Computed values

titanium boride (Ti3B) (No. 11); r2SCAN meta-GGA; ΔHf -0.43 eV per atom
Ni2FeSbO6 (No. 146); r2SCAN+U; ΔHf -1.50 eV per atom
AuSn5Ge (Pm); r2SCAN meta-GGA; ΔHf 0.00 eV per atom
As4Te4 (P-1), no spin; r2SCAN+rVV10; ΔHf 0.06 eV per atom
chromium nickel carbide (CrNiC) (No. 31); r2SCAN meta-GGA; ΔHf 0.15 eV per atom
magnesium lead silicide (Mg6Pb2Si) (No. 71); r2SCAN meta-GGA; ΔHf -0.17 eV per atom
Mn2SnGe (P1); r2SCAN meta-GGA; ΔHf -0.08 eV per atom
V-Sn compound V2Sn (No. 139); r2SCAN meta-GGA; ΔHf -0.17 eV per atom
RuV2O7 (Cmcm); r2SCAN+rVV10; ΔHf -2.08 eV per atom
barium zinc titanium nitride (Ba3ZnTiN4) (No. 2), nonmagnetic calculation; r2SCAN meta-GGA; ΔHf -0.98 eV per atom
Mg2TaO4 (Cm); r2SCAN meta-GGA; ΔHf -2.91 eV per atom
FeScGaAlN4 (No. 4); r2SCAN meta-GGA; ΔHf -1.01 eV per atom